Computed values

With PBE, we obtain for a sheet of GeSc2Se2Te2 (remark: doubtful) a conduction band minimum below the vacuum level of 5.72 eV.
With r2SCAN, we obtain for a freestanding sheet of Ga2ZnS4 a conduction band minimum below the vacuum level of 3.81 eV.
With WC, we obtain for a freestanding sheet of Bi2Te2Se (remark: doubtful) a conduction band minimum below the vacuum level of 5.31 eV.
Calculations on a freestanding sheet of CaCl2 with r2SCAN yield a conduction band minimum below the vacuum level of 2.15 eV.